First-principles data

FePtNi [#107], ε_biax = +2.4% in the (110) plane by PET-OMat-S (machine-learned potential) (remark: without LO-TO splitting) → top zone-centre optical mode 254 cm^-1